Simulation summary

Q: What does transition-state theory on HSE06-D3(BJ)//r²SCAN+rVV10 give for the etch step *TiF + *O + HF(g) + HF(g) → *TiF-F + *O-H + HF(g), where F is shared with Ti (HF splitting its H-F bond over TiF and O, with a second HF as the proton's relay) on fluorinated anatase TiO2(101) carrying 5.2 on-top (terminal) and 5.2 bridging F per square nanometre (at a site with one Ti that starts bonded to O at 1.86, O at 1.93, O at 1.93, O at 1.96, O at 2.00 and F at 1.98 Å, 1.16 nm² cell) (remark: not checked against measurements; the products lie above the transition state)?
A: The log10(k/s⁻¹) for barrier crossing from the adsorbed state at 25 °C is -8.1, the log10(k/s⁻¹) for barrier crossing from the adsorbed state at 250 °C is -0.3 and the log10(k/s⁻¹) for barrier crossing from the adsorbed state at 600 °C is 3.7.

Task: estimate the DLPNO-CCSD(T)/CBS//B3LYP-D4 plus ωB97M-V/SMD solvation result for Si–H bond cleavage in SiH(OH)2-H by HF in aqueous solution (3 further explicit waters, etchant at 1 mol/L, associative path) (remark: this method missed its lab check).
Answer: G(reactant complex) − G(separated reactants) at 25 °C 21.7 kJ/mol, Gibbs free energy of the first transition state (Si-F bond formation and 2 H transfers) relative to the separated reactants at 25 °C 63.3 kJ/mol, relative Gibbs energy of the intermediate adduct (25 °C, separated reactants taken as zero) 51.3 kJ/mol, ΔG‡ of TS2 (Si–H scission with H transfer, 25 °C) measured from the separated reactants 72.8 kJ/mol and G_rel of the product complex (25 °C, reference: infinitely separated reactants) -98.2 kJ/mol

Task: estimate the HISS result for S_O near the a-HfO2/monolayer MoS2 interface (1.4 Å into the amorphous HfO2 from interface 2, at a site bonded to 4 Hf) (remark: one site in one model; a metastable level in HSE06; includes a wider rearrangement of the stack; the same calculation in HSE06 missed its lab check).
Answer: E_t − E_V (+1/0, ML MoS2) 1.16 eV

Q: What does r2SCAN meta-GGA give for cleavage on the (100) plane of AlSb (F-43m) (with a stepped cut in a cell of 6.18 × 6.18 Å) (remark: not checked against measurements; the clean faces are a reconstruction, which may need heat to form; may depend on the slab's thickness)?
A: The relaxed cleavage energy (sum over both faces, most stable structure found in r2SCAN) is 1.76 J/m2.

Q: What does PBEsol on HSE06 geometries give for gallium-site iridium (Ir_Ga) in cubic GaAs (charge +1, spin 1/2, about C3v symmetry, nucleus: As with 4 Ga at 2.45 to 2.46 Å, 6.22 Å from the atom with the most spin, mean of 3 alike) (remark: sensitive to the k-mesh)?
A: The Voronoi spin population of the atom is 0.018 electrons.

Task: estimate the r²SCAN+rVV10 result for the reaction Si2Cl6(g) → Si2Cl5* + Cl* (dissociative adsorption) at the two atoms of one dimer (bare Si and bare Si) on otherwise passivated Si(001)-(2×1):Cl surface (2.36 nm² cell).
Answer: ΔZPE‡ relative to the adsorbed pre-reaction complex -0.01 eV, zero-point correction to E_TS − E(separated reactants) 0.00 eV, ZPE contribution to the adsorption energy of the intact reactant 0.01 eV and ΔZPE_rxn (separated reactants → product) 0.04 eV

Task: estimate the HISS result for a •Si≡O_3 centre near the Si(001)/SiO2 interface (model 2) (2.6 Å into the amorphous SiO2 from interface 1, total charge 0, reaction: Si• + HCl → Si-Cl + H) (remark: one path at one site in one model; the dangling bond's spin starts on another atom; not checked against measurements).
Answer: reaction energy at infinite separation of reactants and products -0.14 eV

Q: What does HSE06 hybrid DFT give for a nitrogen–nitrogen defect pair (N_O–N_O) in monoclinic ZrO2 (P2_1/c) (charge +1, spin 1/2, on the O site with 3 Zr at a mean 2.09 Å and the O site with 3 Zr at a mean 2.09 Å, about C1 symmetry, nucleus: Zr with 6 O at 2.04 to 2.30 Å and 1 N at 2.22 Å, 3.07 Å from the atom with the most spin) (remark: the isotropic part is numerically unsure by about 3 MHz; the isotropic part lacks core polarization)?
A: The A(⁹¹Zr) principal value (smallest in magnitude) is -48.0 MHz, the ⁹¹Zr principal hyperfine coupling constant of intermediate magnitude is -49.6 MHz and the largest-magnitude principal value of the ⁹¹Zr hyperfine tensor is -70.6 MHz.

Task: estimate the r²SCAN on HSE06 geometries result for a sulfur–gallium defect pair (S_O–Ga_Si) in α-quartz SiO2 (P3_221) (charge +2, spin 1/2, about C1 symmetry, nucleus: O with 2 Si at 1.59 to 1.63 Å, 3.85 Å from the atom with the most spin).
Answer: ¹⁷O NQCC -5.44 MHz and Voronoi spin population of the atom 0.004 electrons

Q: What does r²SCAN + one-dimensional multiphonon theory with HSE06 coupling give for boron-site iron (Fe_B) in c-BN (net spin 5 μB at charge 0 and 4 μB at charge -1) (remark: other routes probably dominate; such values missed their lab check badly, and real capture can be far faster)?
A: The direct NMP electron capture cross section, 300 K, charge state 0 is 9.2e-24 cm².

Task: estimate the r2SCAN meta-GGA result for InAlP2:C (P-4m2, 12.5% of Al sites, [C] = 1.4×10²¹ cm⁻³) (ordered alloy, periodic array of neutral dopants, at the undoped r2SCAN lattice, site symmetry m, no spin-orbit coupling) (remark: not checked against measurements; another form is close in energy, and other methods may prefer it; the conduction band edge is ill-defined).
Answer: shift on doping of the fourth-lowest level into which the conduction band edge splits (minority spin) 0.221 eV, spectral weight of the fourth-lowest level into which the conduction band edge splits (minority spin) 8 %, shift on doping of the fifth-lowest level into which the conduction band edge splits (minority spin) 0.419 eV and spectral weight of the fifth-lowest level into which the conduction band edge splits (minority spin) 14 %

Q: What does HSE06 hybrid DFT give for a near-interface O interstitial at Al2SiO5 on GaN(0001) (1.3 Å into the GaN from interface 2, the N face, (000-1), of GaN against Al2SiO5, bonded to 4 Ga at charge +2, bonded to 3 Ga at charge -2) (remark: one site in one model; a metastable level; includes a wider rearrangement of the stack; this method missed its lab check)?
A: The (-1/-2) charge transition level above the a-Al2SiO5 VBM is 3.35 eV and the E_CBM(a-Al2SiO5) − ε(-1/-2) is 2.36 eV.

Q: What does PBEsol ΔSCF on HSE06 geometries give for an O atom (bonded to 1 Al at 1.73 Å, 1 Zn at 1.94 Å and 1 In at 2.06 Å; 2.8 Å from the defect's centre; 0.2 Å into the amorphous In3GaZn2O8 from the interface) at an O vacancy with added H (charge +1; 0.8 Å into the amorphous In3GaZn2O8 from the interface) in a stack of a-Al2O3/a-In3GaZn2O8 stack (remark: atoms' shifts narrowly missed their lab check; one small model of the interface)?
A: The O 1s core-electron binding energy shift (ΔCEBE), zeroed at the interior average of the amorphous In3GaZn2O8 film without the defect is 0.87 eV, the initial-state O 1s CLS vs. the mean line of the defect-free a-In3GaZn2O8 interior is 0.23 eV and the O 1s CLS, screening part (ref. mean line inside defect-free a-In3GaZn2O8) is 0.64 eV.

Q: What does PBE0-D3(BJ)/SMD//B3LYP-D4 give for the aqueous cleavage of the Si-N bond of Si(OH)3-NHSiH3 (a cluster model of silicon nitride) by acid hydrolysis with H3O⁺ (no further explicit waters, etchant at 1 mol/L, associative path) (remark: this method missed its lab check; with so few waters the barrier may be far off; ωB97M-V's Si-N barriers are far below those from measured etch rates)?
A: The ΔG‡ at 25 °C (maximum rise in G from the reactants or any prior minimum) is 60.3 kJ/mol and the common logarithm of the transition-state theory (TST) rate per bond per second in 1 molar etchant at 25 °C is 2.2.

Task: estimate the harmonic transition-state theory on r²SCAN+rVV10//rev-vdW-DF2 result for the reaction O3* → O2* + O* on Ru(10-15) precovered with 1.2 DMPD per nm² (1.69 nm² cell, dmpd: 2,4-dimethylpentadienyl) (remark: the same calculation in rev-vdW-DF2 missed its lab check on clean surfaces' barriers; no saddle was found on the path).
Answer: log10 of the probability of reaction per impinging gas molecule at 300 °C, provided the layer does not block it 0.0

Q: What does rev-vdW-DF2 give for CO2(ads) → CO(ads) + O(ads) on Si-terminated NiSi2(111) at a CO precoverage of 7.8 nm⁻² (1.15 nm² cell) (remark: the layer has a lower arrangement that the search missed; the barrier may be too high, as the path starts above the reactants' lowest state; the surface itself rearranges; the layer rearranges into a higher form than its reference, and a lower one may exist; the layer is metastable)?
A: The C-O separation at the saddle point for the dissociating bond is 1.85 Å, the imaginary frequency of the transition state (magnitude, rigid slab) is 124 cm^-1, the q_ads(TS), net Bader charge is -1.52 e and the ZPVE correction to the forward barrier height is -0.05 eV.

Q: What does HSE06 hybrid DFT give for germanium-site technetium (Tc_Ge) in rutile GeO2 (charge +2, spin 1/2, about D2h symmetry, nucleus: Ge with 6 O at 1.85 to 1.99 Å, 3.5 Å from the atom with the most spin, mean of 4 alike) (remark: the isotropic part lacks core polarization)?
A: The ⁷³Ge Fermi contact hyperfine interaction is -3.30 MHz and the anisotropic ⁷³Ge hyperfine coupling constant b (A∥ = a + 2b) is -0.33 MHz.

Q: What does HSE06 at r²SCAN's lattice give for a hydrogen–indium defect pair (H_i–In_Cd) in zinc blende CdTe (F-43m) (charge 0, C3v symmetry, local vibrational mode: the 3rd highest of 3, mostly of atoms other than the defect's H, 2-fold degenerate) (remark: may lie within the host's longitudinal optical band)?
A: The harmonic vibrational frequency (64-site supercell, single k-point) is 170 cm^-1.

Task: estimate the r2SCAN meta-GGA result for an O atom (bonded to 4 In; to 3 In without the defect; 2.74 Å from the defect) at interstitial H (charge -1; as H on metal; nearest metals In at 1.8 Å, Zn at 1.9 Å, In at 2.8 Å, Zn at 2.9 Å and In at 2.9 Å) in amorphous In-Zn oxide (In:Zn = 5:1) (remark: such values missed their lab check; a learned potential made the glass; usually not the lowest form at this charge).
Answer: ¹⁷O NMR quadrupolar coupling parameter C_Q 1.18 MHz and quadrupolar asymmetry parameter η_Q 0.80

Q: What does r2SCAN meta-GGA give for the chlorine interstitial (Cl_i) in NbAl3 (I4/mmm) (under 1 bar of Cl2, if no compound forms) (remark: not checked against measurements)?
A: The base-10 logarithm of the solid solubility of chlorine at 100 °C in atoms per matrix atom is -74.7, the base-10 logarithm of the solid solubility of chlorine at 400 °C in atoms per matrix atom is -43.2 and the base-10 logarithm of the solid solubility of chlorine at 800 °C in atoms per matrix atom is -28.6.

Q: What does BEEF-vdW on rev-vdW-DF2 geometries give for an ordered monolayer of the thiol C11H25NS (R-SH → RS* + ½ H2, R = 11-aminoundecyl) on bare Ni(111) substrate (5.5 molecules per nm², 2 per cell) (remark: not checked against measurements)?
A: The energy of reaction per attached molecule starting from the unfunctionalised substrate and the gas (negative if downhill) is -1.93 eV and the Φ_bare is 5.28 eV.

Q: What does DD-PBE0 on HSE06 geometries give for a scandium–nitrogen defect pair (Sc_Hf–N_O) in monoclinic HfO2 (charge +1, spin 1/2, on the O site with 3 Hf at a mean 2.08 Å, about C1 symmetry, nucleus: N with 1 O at 1.39 Å, 1 Sc at 2.13 Å and 1 Hf at 2.22 Å, part of the defect and with the most spin)?
A: The ¹⁴N Fermi contact hyperfine constant is 31.5 MHz, the dipolar hyperfine coupling T of ¹⁴N (A∥ = A_iso + 2T) is 40.2 MHz, the ¹⁴N NQCC is -7.31 MHz and the Voronoi spin population of the atom is 0.786 electrons.

Task: estimate the HSE06-D3(BJ) on r²SCAN+rVV10 geometries result for one fluorine atom on suspended monolayer 1H-WSe2 with a single top-side selenium vacancy (remark: r2SCAN+rVV10 missed the one such barrier measured; bonds of the sheet break open; partly strain, at r2SCAN+rVV10's lattice constant).
Answer: TS energy for crossing the sheet (free-atom reference) 1.23 eV, saddle-point energy for passage through the sheet, referenced to ½ F2 1.99 eV and energy relative to an adatom on the pristine sheet, at the transition state for passing through 2.49 eV

Task: estimate the HSE06 hybrid DFT result for interstitial gallium near the interface between amorphous SiO2 and amorphous InGaZnO4 in model 2 (2.3 Å into the amorphous SiO2 from interface 2, bonded to 5 O at charge +3, bonded to 1 O at charge +1) (remark: one site in one model; one charge is only metastable; not converged with the cell's size; an unsure charge correction; its depth differs with its charge; this method missed its lab check).
Answer: (+3/+2) charge transition level above the a-InGaZnO4 VBM 3.96 eV, E_CBM(a-InGaZnO4) − ε(+3/+2) -1.33 eV, (+3/+2) charge transition level above the a-SiO2 VBM 4.81 eV, E_CBM(a-SiO2) − ε(+3/+2) 2.66 eV, (+3/+1) charge transition level above the a-InGaZnO4 VBM 2.87 eV and E_CBM(a-InGaZnO4) − ε(+3/+1) -0.24 eV